Calculated properties

DFT (PBEsol) predicts that the (010) surface of Ca2MgWO6 (P21/c) (8.3 Å film) has an electron affinity χ of 3.47 eV.

SCAN+rVV10 gives a sheet of ScOBr (Pmmn) (1 layer) an electron affinity χ of 3.82 eV.

BLYP predicts that the (100) surface plane of tetragonal CsSrCl₃ (15.5 Å film) has an electron affinity χ of 1.48 eV.

DFT (PBEsol) predicts that the (110) surface of LiHTe (Pmc21) (11.2 Å film) has an electron affinity χ of 2.75 eV.

HSE03 predicts that a freestanding sheet of orthorhombic CuGeO₃ (Pmma) (1 layer) (remark: not the ground state) has an electron affinity χ of 4.89 eV.

DFT (PBEsol) gives the (001) surface plane of BaCuAs (P2₁3) (6.6 Å film) an electron affinity χ of 2.20 eV.

DFT (r2SCAN) gives the (100) surface plane of Ag₃PSe₄ (Pmn2₁) (11.8 Å film) an electron affinity χ of 4.15 eV.

hybrid DFT (HSE06) gives the (100) surface plane of BaPb₂F₅I (P4/nmm) (9.0 Å film) an electron affinity χ of 3.10 eV.

HSEsol gives the (010) surface plane of SrPb₄Se₅ (Immm) (9.2 Å film) an electron affinity χ of 3.31 eV.

DFT (LDA) gives the (110) surface of Cs2RbScF6 (Fm-3m) (9.9 Å film) an electron affinity χ of 1.53 eV.

hybrid DFT (HSE06) gives a freestanding sheet of CoI₃ (C2/m) (3 layers) an electron affinity χ of 4.29 eV.

vdW-DF2 gives the (100) surface plane of Cd₅SSe₄ (I4̄) (19.1 Å film) an electron affinity χ of 5.32 eV.

DFT (PBEsol) gives the (010) surface plane of CeY₃S₆ (P2₁/m) (5.9 Å film) an electron affinity χ of 3.74 eV.

hybrid DFT (HSE06) predicts that the (110) surface plane of InGa₂Sb₃ (Cmc2₁) (4.3 Å film) has an electron affinity χ of 3.52 eV.

HISS predicts that a sheet of VPO5 (P4/nmm) (1 layer) has an electron affinity χ of 5.43 eV.

optB86b-vdW predicts that a freestanding sheet of HfSnPtSe₆ (R3) (3 layers) has an electron affinity χ of 5.06 eV.

DFT (r2SCAN) gives the (010) surface plane of InGaBP₃ (Cm) (7.3 Å film) an electron affinity χ of 4.46 eV.

TM predicts that the (101̄0) surface plane of Rb₂AgCoCl₆ (P3̄m1) (5.9 Å film) has an electron affinity χ of 3.77 eV.

N12-SX gives the (112̄0) surface plane of Ca₂Cu₂PAs (P6̄m2) (4.1 Å film) an electron affinity χ of 2.42 eV.

DFT (LDA) gives the (010) surface plane of InGaAsSb (Cm) (6.5 Å film) an electron affinity χ of 4.71 eV.

DFT (PBEsol) gives the (010) surface plane of Cd₃ZnSe₃Te (Cm) (4.3 Å film) an electron affinity χ of 3.55 eV.

hybrid DFT (HSE06) predicts that the (100) surface plane of orthorhombic perovskite ZnGeO₃ (7.6 Å film) has an electron affinity χ of 4.40 eV.

DFT (LDA) predicts that the (010) surface plane of In₂AlNP₂ (Imm2) (7.9 Å film) has an electron affinity χ of 4.50 eV.

DFT (r2SCAN) predicts that the (101) surface plane of YSeF (P4/nmm) (10.1 Å film) has an electron affinity χ of 2.41 eV.